Formula	Space group	System	Functional	Result
O4 Pt1 V1	Cmmm, orthorhombic	-	r²SCAN+U	maximum local magnetic moment 0.84 μB; μ_0M_s 0.00 T; energy of the lowest non-ferromagnetic order relative to the ferromagnetic state -17 meV per magnetic atom
Na4 Sb3 Se8 Y1	R-3m, rhombohedral	-	r2SCAN	formation energy from the elements -1.04 eV atom⁻¹
O5 Se1 W1	P2_1/m, monoclinic	-	r²SCAN+D4	bulk modulus K 61 GPa
As2 Hg1	P4_12_12, tetragonal	temperature: 600, bands: hse06, carriers: electrons, doping: 19	AMSET without the carriers' screening of phonons (r²SCAN's bands fitted to HSE06's, with spin-orbit coupling)	Seebeck coefficient calculated with AMSET at 600 K and an electron concentration of 10¹⁹ cm⁻³ -177 uV/K
Co1 Ni1 Sc2	Fm-3m, cubic	-	r²SCAN+rVV10	shear modulus 66 GPa; Young's modulus 165 GPa
Al2 C1 Y6	Fm-3m, cubic	spin-orbit: if heavy	r²SCAN with the coupling to phonons	Sommerfeld coefficient γ (r2SCAN, SOC-corrected where applicable) 25.23 mJ/(mol K²)
O5 Re1 Y2	I4/m, tetragonal	(1 0 1) surface plane	r2SCAN	valence band maximum below the vacuum level 4.46 eV
Cu1 Li1 Te1	F-43m, cubic	-	r2SCAN	formation energy from the elements -0.62 eV atom⁻¹
Ba2YGa	Cmcm	-	r2SCAN	formation energy from the elements -0.31 eV atom⁻¹
ScO	P-6m2	-	r2SCAN	density 4.46 g cm⁻³; cohesive energy 6.40 eV atom⁻¹
Ni3 O4 Zn1	Pm-3m, cubic	-	r²SCAN+U	formation energy from the elements -1.32 eV atom⁻¹
TiRuIr6	Fm-3m	-	r2SCAN	energy width of the hyperbolic regime 0.00 eV; CIE 1976 a,b chroma 3; lightness index L* 87; a* (CIE 1976 L*a*b*) -2; CIELAB b* 2; smallest principal value of ħω_p 7.47 eV